Task: estimate the PBE0-D3(BJ)//ωB97X-D3(BJ) result for the gas-phase ligand exchange Nb(N(CH3)2)5 + BH3 → NbH(N(CH3)2)4 + BH2N(CH3)2 (remark: not checked against measurements).
Answer: reaction enthalpy at 298 K -115.7 kJ/mol

Q: What does PBE0-D3(BJ)//ωB97X-D3(BJ) give for the gas-phase protolysis Pt(CH3)Cp(OH)2 + H2O → PtCp(OH)3 + CH4 (remark: the same calculation in ωB97M-V missed its lab check on transition metals' reaction enthalpies)?
A: The reaction enthalpy at 298 K is 27.9 kJ/mol.

Q: What does PBE0-D3(BJ)//ωB97X-D3(BJ) give for GaH(CH3)2 + SiH4 → GaH2(CH3) + SiH3CH3 (gas-phase ligand exchange) (remark: not checked against measurements)?
A: The reaction enthalpy at 298 K is -8.9 kJ/mol.

Task: estimate the r²SCAN-D4//ωB97X-D3(BJ) result for the gas-phase protolysis MoHCp(CO)3 + N2H4 → MoH(NH2NH)(CO)3 + CpH (remark: the same calculation in ωB97M-V missed its lab check on transition metals' reaction enthalpies).
Answer: reaction enthalpy at 298 K 132.9 kJ/mol

Task: estimate the ωB97M-V//ωB97X-D3(BJ) result for the gas-phase insertion Ru(CH3)Cp(CO)2 + SiF2 → Ru(SiF2CH3)Cp(CO)2 (remark: this method missed its lab check on transition metals' reaction enthalpies).
Answer: reaction enthalpy at 298 K -285.3 kJ/mol, Gibbs energy of reaction at 100 °C and 1 bar -217.4 kJ/mol, Gibbs energy of reaction at 200 °C and 1 bar -198.6 kJ/mol, Gibbs energy of reaction at 300 °C and 1 bar -179.9 kJ/mol and Gibbs energy of reaction at 400 °C and 1 bar -161.3 kJ/mol

Task: estimate the PW6B95-D3(BJ)//ωB97X-D3(BJ) result for the gas-phase abstraction Al(N(CH3)2)3 + F → Al(CH3NCH2)(N(CH3)2)2 + HF.
Answer: reaction enthalpy at 298 K -186.9 kJ/mol

Q: What does r²SCAN-D4//ωB97X-D3(BJ) give for the gas-phase reaction Ru(C2H5)Cp(CO)2 + SiF(OH)(OSiH3)2 → Ru(OSiF(OSiH3)2)Cp(CO)2 + C2H6 (second reactant: a molecular model of a silanol beside a fluoride; surface modeled: silica) (remark: not checked against measurements)?
A: The reaction enthalpy at 298 K is -28.1 kJ/mol.

Q: What does PBE0-D3(BJ)//ωB97X-D3(BJ) give for the gas-phase ligand exchange TaI5 + GeH4 → TaHI4 + GeH3I (remark: not checked against measurements)?
A: The reaction enthalpy at 298 K is 21.5 kJ/mol.

Q: What does r²SCAN-D4//ωB97X-D3(BJ) give for the gas-phase protonolysis of CpRh(butadiene) by HBr, giving Rh(CH2CHCHCH2)Br and CpH (remark: the same calculation in ωB97M-V missed its lab check on transition metals' reaction enthalpies)?
A: The reaction enthalpy at 298 K is 73.6 kJ/mol.

Q: What does ωB97M-V//ωB97X-D3(BJ) give for the insertion channel of the gas-phase SiF2 + NiCl2 reaction leading to Ni(SiClF2)Cl (remark: this method missed its lab check on transition metals' reaction enthalpies; the bond is only partly broken in the product)?
A: The reaction enthalpy at 298 K is -109.6 kJ/mol, the Gibbs energy of reaction at 100 °C and 1 bar is -48.8 kJ/mol, the Gibbs energy of reaction at 200 °C and 1 bar is -32.6 kJ/mol, the Gibbs energy of reaction at 300 °C and 1 bar is -16.6 kJ/mol and the Gibbs energy of reaction at 400 °C and 1 bar is -0.7 kJ/mol.

Task: estimate the ωB97M-V//ωB97X-D3(BJ) result for the gas-phase oxidative addition Pt(acac)2 + CH4 → PtH(acac)2(CH3) (acac: acetylacetonate) (remark: this method missed its lab check on transition metals' reaction enthalpies).
Answer: reaction enthalpy at 298 K 66.6 kJ/mol, Gibbs energy of reaction at 100 °C and 1 bar 112.0 kJ/mol, Gibbs energy of reaction at 200 °C and 1 bar 124.7 kJ/mol, Gibbs energy of reaction at 300 °C and 1 bar 137.3 kJ/mol and Gibbs energy of reaction at 400 °C and 1 bar 149.7 kJ/mol

Task: estimate the ωB97M-V//ωB97X-D3(BJ) result for SiF4 + BCl3 → SiClF3 + BCl2F (gas-phase ligand exchange) (remark: not checked against measurements).
Answer: reaction enthalpy at 298 K -8.0 kJ/mol, Gibbs energy of reaction at 100 °C and 1 bar -16.0 kJ/mol, Gibbs energy of reaction at 200 °C and 1 bar -18.1 kJ/mol, Gibbs energy of reaction at 300 °C and 1 bar -20.3 kJ/mol and Gibbs energy of reaction at 400 °C and 1 bar -22.4 kJ/mol

Task: estimate the CCSD(T)//ωB97X-D3(BJ) result for the gas-phase protolysis TiCpCl3 + N2H4 → Ti(NH2NH)Cl3 + CpH (remark: the same calculation in ωB97M-V missed its lab check on transition metals' reaction enthalpies).
Answer: reaction enthalpy at 298 K 36.4 kJ/mol

Q: What does ωB97M-V//ωB97X-D3(BJ) give for the reaction Ti(CH3CH(CH3)O)4(g) + SiH4(g) → Ti(CH3CH(CH3)O)3(SiH3)(g) + CH3CH(CH3)OH(g) (remark: not checked against measurements)?
A: The reaction enthalpy at 298 K is 137.2 kJ/mol, the Gibbs energy of reaction at 100 °C and 1 bar is 118.5 kJ/mol, the Gibbs energy of reaction at 200 °C and 1 bar is 112.7 kJ/mol, the Gibbs energy of reaction at 300 °C and 1 bar is 106.7 kJ/mol and the Gibbs energy of reaction at 400 °C and 1 bar is 100.6 kJ/mol.

Task: estimate the PBE0-D3(BJ)//ωB97X-D3(BJ) result for SiH(CH2CH3)(CH3)2 + Zn(C2H5)2 → SiH(CH2CH3)2(CH3) + Zn(C2H5)(CH3) (gas-phase ligand exchange) (remark: not checked against measurements).
Answer: reaction enthalpy at 298 K -9.4 kJ/mol

Q: What does r²SCAN-D4//ωB97X-D3(BJ) give for the gas-phase reaction Rh(Me-amd)(CO)2 + GeH4 → RhH(Me-amd)(GeH3)(CO)2 (Me-amd: N,N'-dimethylacetamidinate) (remark: the same calculation in ωB97M-V missed its lab check on transition metals' reaction enthalpies)?
A: The reaction enthalpy at 298 K is -17.7 kJ/mol.

Task: estimate the PBE0-D3(BJ)//ωB97X-D3(BJ) result for the gas-phase abstraction SiF4 + SiCl3 → SiF3 + SiCl3F.
Answer: reaction enthalpy at 298 K 39.6 kJ/mol

Task: estimate the ωB97M-V//ωB97X-D3(BJ) result for the gas-phase abstraction Rh(EtCp)(CO)2 + NH2 → Rh(cyclo[C(CHCH3)CHCHCHCH])(CO)2 + NH3 (remark: this method missed its lab check on transition metals' reaction enthalpies).
Answer: reaction enthalpy at 298 K -77.6 kJ/mol, Gibbs energy of reaction at 100 °C and 1 bar -80.4 kJ/mol, Gibbs energy of reaction at 200 °C and 1 bar -81.1 kJ/mol, Gibbs energy of reaction at 300 °C and 1 bar -81.7 kJ/mol and Gibbs energy of reaction at 400 °C and 1 bar -82.4 kJ/mol

Task: estimate the ωB97M-V//ωB97X-D3(BJ) result for ZrH2Cl2 + AlH3 → ZrH3Cl + AlH2Cl (gas-phase ligand exchange) (remark: not checked against measurements).
Answer: reaction enthalpy at 298 K 53.1 kJ/mol, Gibbs energy of reaction at 100 °C and 1 bar 49.7 kJ/mol, Gibbs energy of reaction at 200 °C and 1 bar 48.6 kJ/mol, Gibbs energy of reaction at 300 °C and 1 bar 47.4 kJ/mol and Gibbs energy of reaction at 400 °C and 1 bar 46.1 kJ/mol

Task: estimate the PW6B95-D3(BJ)//ωB97X-D3(BJ) result for the gas-phase reaction Rh(C2H4)2(acac) + HBr → RhH(C2H4)2(acac)Br (acac: acetylacetonate) (remark: the same calculation in ωB97M-V missed its lab check on transition metals' reaction enthalpies).
Answer: reaction enthalpy at 298 K -10.7 kJ/mol

Task: estimate the r²SCAN-D4//ωB97X-D3(BJ) result for the gas-phase oxidative addition Ir(C2H4)Cp + CH4 → IrH(C2H4)(CH3)Cp (remark: the same calculation in ωB97M-V missed its lab check on transition metals' reaction enthalpies).
Answer: reaction enthalpy at 298 K -102.4 kJ/mol

Q: What does PW6B95-D3(BJ)//ωB97X-D3(BJ) give for the gas-phase ligand exchange MoHCp(CO)3 + Al(CH3)3 → MoH(CH3)(CO)3 + Al(CH3)2Cp (remark: not checked against measurements)?
A: The reaction enthalpy at 298 K is 246.4 kJ/mol.

Q: What does PW6B95-D3(BJ)//ωB97X-D3(BJ) give for the gas-phase protolysis SiI(CH3)3 + HI → SiI2(CH3)2 + CH4?
A: The reaction enthalpy at 298 K is -86.7 kJ/mol.

Task: estimate the PBE0-D3(BJ)//ωB97X-D3(BJ) result for the gas-phase reaction SiCl(CH3)(OCH3)2 + CH3OH → SiCl(OCH3)3 + CH4.
Answer: reaction enthalpy at 298 K -102.9 kJ/mol

Task: estimate the CCSD(T)//ωB97X-D3(BJ) result for the gas-phase reaction MoCl4 + PH3 → Mo(PH2)Cl3 + HCl (remark: the same calculation in ωB97M-V missed its lab check on transition metals' reaction enthalpies).
Answer: reaction enthalpy at 298 K 58.2 kJ/mol

Task: estimate the CCSD(T)//ωB97X-D3(BJ) result for Cu(Me-amd) + OH → Cu(CH3NC(CH3)NCH2) + H2O in the gas phase (Me-amd: N,N'-dimethylacetamidinate) (remark: the same calculation in ωB97M-V missed its lab check on transition metals' reaction enthalpies).
Answer: reaction enthalpy at 298 K -162.0 kJ/mol

Task: estimate the PW6B95-D3(BJ)//ωB97X-D3(BJ) result for the gas-phase reaction RhCl3 + CH3CH2OH → Rh(CH3CH2O)Cl2 + HCl (remark: the same calculation in ωB97M-V missed its lab check on transition metals' reaction enthalpies; a ground state's spin is unsure).
Answer: reaction enthalpy at 298 K 11.5 kJ/mol

Task: estimate the r²SCAN-D4//ωB97X-D3(BJ) result for the gas-phase abstraction Ru(PhEt)(chd) + F → Ru(cyclo[CH2CHCHCHCHCH])(PhEt) + HF (PhEt: ethylbenzene, chd: 1,3-cyclohexadiene) (remark: the same calculation in ωB97M-V missed its lab check on transition metals' reaction enthalpies).
Answer: reaction enthalpy at 298 K -210.9 kJ/mol

Task: estimate the PBE0-D3(BJ)//ωB97X-D3(BJ) result for the gas-phase protolysis Ti(N(CH3)2)4 + (CH3)3CNH2 → Ti((CH3)3CNH)(N(CH3)2)3 + HN(CH3)2 (remark: the same calculation in ωB97M-V missed its lab check on transition metals' reaction enthalpies).
Answer: reaction enthalpy at 298 K 4.6 kJ/mol

Task: estimate the PW6B95-D3(BJ)//ωB97X-D3(BJ) result for the gas-phase ligand transfer SiH2(CH3)N(CH3)2 + SiH4 → SiH3N(CH3)2 + SiH3CH3 (remark: not checked against measurements).
Answer: reaction enthalpy at 298 K 5.5 kJ/mol

Q: What does PW6B95-D3(BJ)//ωB97X-D3(BJ) give for gas-phase protolytic ligand exchange between HfCl4 and HN(CH3)2 forming Hf(N(CH3)2)Cl3 and HCl (remark: the same calculation in ωB97M-V missed its lab check on transition metals' reaction enthalpies)?
A: The reaction enthalpy at 298 K is 64.1 kJ/mol.

Q: What does r²SCAN-D4//ωB97X-D3(BJ) give for HfH(CH3O)3 + BH3 → HfH2(CH3O)2 + BH2OCH3 (gas-phase ligand exchange) (remark: not checked against measurements)?
A: The reaction enthalpy at 298 K is 30.2 kJ/mol.